Calculated properties

According to r2SCAN+rVV10, glassy Si₀.₆₄Mg₀.₃₆O₁.₆₄ (remark: a learned potential made the glass; this method failed its lab check; its conductivities tend to be low) has an AF thermal conductivity at 100 K of 0.467 W/(m K), an AF thermal conductivity at 150 K of 0.668 W/(m K), an AF thermal conductivity at 200 K of 0.807 W/(m K), an AF thermal conductivity at 250 K of 0.904 W/(m K), an AF thermal conductivity at 400 K of 1.07 W/(m K) and an AF thermal conductivity at 500 K of 1.13 W/(m K).
At the r2SCAN with HSE06's shift level, glassy Al₀.₄Si₀.₃Mg₀.₂₃P₀.₀₇O₁.₆₀₅ (remark: a learned potential made the glass) shows a computed Tauc band gap of 5.998 eV and a refractive index (633 nm) of 1.600.
At the r2SCAN+rVV10 level, glassy Hf₀.₅₈Mg₀.₄₂O₁.₅₈ (remark: a learned potential made the glass) shows an electronic dielectric constant of 3.84 and a relative permittivity ε_r (static) of 17.5.
At the r2SCAN+rVV10 level, glassy Ta₀.₇₄Si₀.₂₆O₂.₃₇ (remark: a learned potential made the glass; this method failed its lab check; its conductivities tend to be low) shows an AF thermal conductivity at 600 K of 0.705 W/(m K).